Calculated properties

Within r²SCAN+rVV10, Na$_{4}$PbSi$_{2}$Se$_{6}$ (space group C2) is found to have a lowest optical vibration at Γ of 49 cm⁻¹ and a top vibration frequency of 524 cm⁻¹. Ca$_{2}$TaMoO$_{6}$ (space group P2$_{1}$/m) was studied in DFT (r2SCAN), where its bulk modulus equals 175 GPa. Within DFT (PBEsol), Co4Be3B (space group P4/mmm) is found to have a bulk modulus of 242 GPa. Within perturbation theory (r²SCAN), TlSnSe$_{3}$ (space group P$\bar{1}$) is found to have an electronic permittivity, as AMSET was given it of 9.2. CaZn2N2 (space group P-3m1) was studied in DFT (r2SCAN), where its shear modulus equals 90 GPa and its Young's modulus equals 221 GPa. orthorhombic holmium orthoaluminate was studied in r²SCANh, where its static permittivity equals 16. Within r²SCAN+rVV10, cubic cadmium(II) telluride is found to have a lattice thermal conductivity along a at 300 K by the Boltzmann equation in r2SCAN of 5.60 W/(m K), a lattice thermal conductivity along b at 300 K by the Boltzmann equation in r2SCAN of 5.60 W/(m K), a lattice thermal conductivity along c at 300 K by the Boltzmann equation in r2SCAN of 5.60 W/(m K), a free path beyond which half of the heat is carried at 300 K by the Boltzmann equation in r2SCAN of 165.0 nm, a mean lattice thermal conductivity with one isotope of each element at 300 K by the Boltzmann equation in r2SCAN of 5.74 W/(m K) and a share of the heat-carrying phonons' scattering that is by four-phonon collisions at 300 K by the Boltzmann equation in r2SCAN of 35.0 %. In experiments on it, the thermal conductivity is 0.06 W/(cm K) (300 K) and the thermal conductivity is 5.9 W/(m K) (300 K). tetragonal barium molybdate(VI) was studied in DFT (r2SCAN), where its lattice thermal conductivity along a at 300 K by the Boltzmann equation in r2SCAN equals 2.75 W/(m K), its lattice thermal conductivity along b at 300 K by the Boltzmann equation in r2SCAN equals 2.75 W/(m K), its lattice thermal conductivity along c at 300 K by the Boltzmann equation in r2SCAN equals 2.22 W/(m K), its free path beyond which half of the heat is carried at 300 K by the Boltzmann equation in r2SCAN equals 15.5 nm, its mean lattice thermal conductivity with one isotope of each element at 300 K by the Boltzmann equation in r2SCAN equals 2.59 W/(m K) and its share of the heat-carrying phonons' scattering that is by four-phonon collisions at 300 K by the Boltzmann equation in r2SCAN equals 12.7 %. TaOs$_{2}$ (space group I4$_{1}$/amd) was studied in DFT (r2SCAN), where its density equals 20.32 g/cm³, its energy above competing phases equals 37 meV/atom, its cohesive energy equals 8.29 eV/atom and its states at Fermi level equals 0.68 per eV per atom. Within r²SCAN+U+rVV10 with the gap of G₀W₀@r²SCAN, with independent particles, cubic BAs (space group F-43m) (gap: G0W0, wavelength: 193, period: 100, width: 30, height: 150) is found to have a film's refractive index n at 193 nm of 4.61 and a film's extinction coefficient k at 193 nm of 2.04. SrCa$_{4}$O$_{5}$ (space group C2/m) (temperature: 300, carriers: electrons, doping: 19) was studied in AMSET in r²SCAN with spin-orbit coupling, where its mobility of electrons at 300 K by AMSET equals 54 cm²/(V s), its Seebeck coefficient with 10¹⁹ electrons per cm³ at 300 K by AMSET equals -277 μV/K and its peak power factor with electrons at 300 K by AMSET equals 19.4 μW/(cm K²). Within DFT (r2SCAN), the (011) surface of NiPtGe2 (space group P21/m) (no spin) is found to have a work function of 4.8 eV. Sc$_{4}$SbTe$_{4}$ (space group I4/m) was studied in r²SCAN+rVV10, where its net moment equals 0.0 μB/atom. Within r²SCAN, at 300 K with vibrations, L21 Fe$_{2}$VAl is found to have a volume at 300 K with vibrations by r2SCAN of 11.41 Å³ per atom. Within r²SCAN+U, CuMgP$_{2}$O$_{7}$ (space group P$\bar{1}$) is found to have a volume of 11 Å³/atom. Within hybrid DFT (HSE06), BaAs$_{2}$O$_{6}$ (space group C2/c) is found to have a calculated band gap of 5.0 eV. Within phonons at Γ and the response to a field (r²SCAN), Cu$_{2}$ZnSiTe$_{3}$S (space group Cm) is found to have a static permittivity, as AMSET was given it of 12.1 and a polar phonon's effective energy of 27 meV. Within rev-vdW-DF2, Nb2C (space group P-3m1) is found to have a volume of 14 Å³/atom. Within DFT (r2SCAN), Hf$_{2}$Ti$_{3}$C$_{4}$ (space group C2/m) is found to have a mean ε2 of the transitions between bands from 800 to 2500 nm of 18.7, a mean absorption of a small sphere in water from 700 to 1350 nm of 5.4 μm² per μm³ and a mean absorption of a small sphere in water from 400 to 700 nm of 12.6 μm² per μm³. Within perturbation theory (r²SCAN), CsBi$_{5}$S$_{8}$ (space group C2/m) is found to have an electronic permittivity, as AMSET was given it of 9.3. Ba3Fe2TeO9 (space group P63mc) was studied in Boltzmann equation in r²SCAN+U, where its share of the lattice thermal conductivity that is tunnelling between modes at 300 K by the Boltzmann equation in r2SCAN+U equals 15.37 % and its mean width of the phonons, as a share of their frequency, at 300 K by the Boltzmann equation in r2SCAN+U equals 2.36 %. CaMgPb (space group Pnma) was studied in r²SCAN+rVV10, where its volume equals 27 Å³/atom. Ca$_{2}$Co$_{12}$P$_{7}$ (space group P$\bar{6}$) was studied in r²SCAN+DMFT at 600 K with a fixed double counting, paramagnetic, with an assumed rate for phonons, where its resistivity at 600 K by DMFT equals 193 μΩ cm. Within DFT (r2SCAN), Sc$_{4}$RhIn (space group F$\bar{4}$3m) is found to have a ratio of the second-greatest to the greatest of the three principal plasma energies of 1, a share of sunlight that a flat surface absorbs of 44 %, a transmittance of daylight through a film 10 nm thick of 24 %, a plasmonic quality −ε1/ε2 at 633 nm of 0.00, a reflectance at 633 nm of 53 % and a contrast of the reflectance between polarisations at 633 nm of 0 points. Within DFT (r2SCAN), Cr$_{3}$Te$_{2}$S$_{2}$(001) surface (space group C2/m) is found to have a work function of 4.7 eV. Within hybrid DFT (HSE06), Ca$_{2}$VO$_{3}$ (space group Immm) is found to have a calculated least direct gap of 0.41 eV. Within DFT (r2SCAN), Sr$_{2}$Zn$_{3}$O$_{5}$ (space group Immm) is found to have an energy of formation of -2.1 eV/atom. Within r²SCAN, harmonic, La2NiP (space group Cmcm) is found to have a lowest optical phonon at Γ (negative if imaginary) by r2SCAN of 40 cm⁻¹, a highest phonon at Γ without the LO shift by r2SCAN of 252 cm⁻¹, a lowest phonon among the waves that double the cell (negative if imaginary) by r2SCAN of 20 cm⁻¹, a most imaginary phonon (negative, or 0 if there is none) by r2SCAN of 0 cm⁻¹, a top of the phonon spectrum by r2SCAN of 281 cm⁻¹ and a mean phonon frequency by r2SCAN of 134 cm⁻¹. MnNi$_{6}$Ge (space group P4/mmm) was studied in DFT (r2SCAN), where its largest atomic moment equals 3.55 μB, its magnetisation equals 0.85 T, its size of the spin polarisation at Fermi level equals 31 % and its lead of parallel spins over the best other order equals 35 meV per magnetic atom. Within HSEsol, chalcopyrite ZnGeP2 (space group I-42d) is found to have a calculated least direct gap of 1.91 eV, a calculated band gap with spin-orbit coupling of 1.79 eV, a density of 4.24 g/cm³ and an energy above competing phases of -37 meV/atom. In the lab, it shows a smallest direct gap of 2.34 eV (300 K, reflectance spectra), a band gap of 2.2 eV and a density of 4.17 g/cm³ (chalcopyrite). K$_{2}$LiCuF$_{6}$ (space group Fm$\bar{3}$m) was studied in r²SCAN+U, where its volume equals 12 Å³/atom. LiSc$_{4}$GeTe$_{4}$ (space group I4/m) was studied in r²SCAN+rVV10, where its volume equals 25 Å³/atom.